Calculated properties

We ran HSE06 on r2SCAN geometries on an In atom (bonded to 6 O at 2.15 to 2.31 Å) in amorphous InGaZnO4 (cooled at 3 K/ps) (defect-free, quenched sample 1) (remark: such values missed their lab check, which had only other elements; a learned potential made the glass; the sign means little, as η is near 1) and found that its ¹¹⁵In NQCC (C_Q) is -193 MHz.